Simulation summary

m-HfO2, Au(Hf), charge +2, spin 1/2, about C1 symmetry, nucleus: O with 3 Hf at 2.15 to 2.20 Å, with the most spin / HSE / isotropic ¹⁷O hyperfine coupling a -49.2 MHz / axial ¹⁷O hyperfine coupling b (A∥ = a + 2b) -120 MHz / quadrupole coupling eQVzz/h of ¹⁷O -13.0 MHz / field-gradient asymmetry η 0.05 / net spin on the atom (in its Voronoi cell) 0.780 electrons / net s spin on the atom (in its PAW sphere) 0.012 electrons